Computed values

With LDA, we obtain for an isolated sheet of RuSe2 (space group C2/m, No. 12) (1-layer-thick film) a conduction band minimum below the vacuum level of 4.26 eV. Calculations on the (010) surface plane of Cu2HfS3 (space group P21/m, No. 11) (slab thickness = 3.6 Å) with r²SCAN+D3(BJ) yield a conduction band minimum below the vacuum level of 4.16 eV. Calculations on an isolated sheet of ordered GaTe0.5S0.5 with PBEsol (remark: doubtful) yield a conduction band minimum below the vacuum level of 3.88 eV. Calculations on the (11-20) surface plane of RbK2Bi (space group P-6m2, No. 187) (slab thickness = 15.4 Å) with HISS+SOC (remark: doubtful: the k-mesh, or the interpolation on it, may be too coarse) yield a conduction band minimum below the vacuum level of 2.59 eV.